First-principles data

Compound	System	Method	Remark	Result
α-cristobalite SiO2(101) surface with 4.9 single silanol groups per nm²	band of the antisymmetric N-H stretch of NH2 bonded to Hf and N (one mode per cell) at the reacting site after the step O-HfCl3* + N2H4 → O-HfCl2(NHNH2)* + HCl (earlier: HfCl4 binds at O-H and loses Cl as HCl), slab model with a cell area of 1.6 nm²	r2SCAN+rVV10	not checked against measurements; the product may have lower forms	infrared intensity per cell for polarization perpendicular to the surface 5.0 km/mol
Si(001)-(2×1):H surface (termination intact outside the sites involved)	band of the wag of SiH2 bonded to Cl and Si (one mode per cell) at the reacting site after the step SiH2Cl2(g) → SiH2Cl* + Cl* (at the two atoms of one dimer (bare Si and bare Si)), slab model with a cell area of 2.4 nm²	PBEsol	not checked against measurements; the product may have lower forms; rough, from few k-points	integrated IR absorption intensity per cell, summed over both in-plane polarisations 54 km/mol
bare α-Al2O3(0001)	band of the C-H stretch of CH3 bonded to N (the 3rd highest in wavenumber of 3 such; 2 modes per cell) at the reacting site after the step SiMe3(NMe2) → SiMe3* + NMe2*, 1.4 nm² cell	PBEsol	not checked against measurements; the product may have lower forms; rough, from few k-points	integrated IR absorption intensity per cell, summed over both in-plane polarisations 470 km/mol
hydrogen-terminated 4H-SiC(000-1) surface with bilayer-high steps	band of the Si-H stretch of SiH3 bonded to Si (3 modes per cell) at the reacting site after the step SiH2(g) + H* → SiH3* (at a surface Si atom at a step's edge; with very narrow terraces), slab model with a cell area of 2.6 nm²	PBEsol	not checked against measurements; the product may have lower forms; rough, from few k-points	integrated IR absorption intensity per cell, summed over both in-plane polarisations 360 km/mol
β-Si3N4(0001) with 6.0 NH2 and 6.0 NH per nm²	band of the antisymmetric N-H stretch of weakly hydrogen-bonded NH2 bonded to Si (5 modes per cell) at the reacting site before the step Mo(CO)6 → Mo(CO)5* + CO, 1.5 nm² cell	PBEsol	not checked against measurements	infrared intensity per cell for polarization perpendicular to the surface 38 km/mol
(10-10) surface of AlN with one NH2 group bonded to each outermost aluminum and one hydrogen atom to each outermost nitrogen	band of the C-H stretch of CH2 bonded to C and N (the 3rd highest in wavenumber of 3 such; 4 modes per cell) at the reacting site after the step N-H* + Hf(NEtMe)4 → N-Hf(NEtMe)3* + HNEtMe, slab model with a cell area of 0.9 nm²	rev-vdW-DF2	not checked against measurements; the product may have lower forms	infrared intensity per cell for polarization perpendicular to the surface 63 km/mol
hydroxyl-terminated monoclinic HfO2(-111) with 2.3 terminal and 2.3 bridged OH per nm²	band of the bend of OH bonded to Hf (one mode per cell) at the reacting site before the step O-H* + HfBr4 → O-HfBr3* + HBr, slab model with a cell area of 1.3 nm²	PBEsol	not checked against measurements	infrared intensity per cell for polarization perpendicular to the surface 19 km/mol
clean (2 × 1) Ge(001) surface	band of the umbrella of SiH3 bonded to Si (one mode per cell) at the reacting site after the step Si2H6(g) → Si2H5* + H* (at neighbouring atoms of two dimers in one row (bare Ge and bare Ge)), slab model with a cell area of 2.6 nm²	PBEsol	not checked against measurements; the product may have lower forms; rough, from few k-points	integrated IR absorption intensity per cell, summed over both in-plane polarisations 550 km/mol
zinc-blende ZnS(110), with one H2S for each top Zn, a third of them split into SH and H	band of the scissor of SH2 bonded to Zn (4 modes per cell), 1.2 nm² cell	rev-vdW-DF2	not checked against measurements	infrared intensity per cell for polarization perpendicular to the surface 3.0 km/mol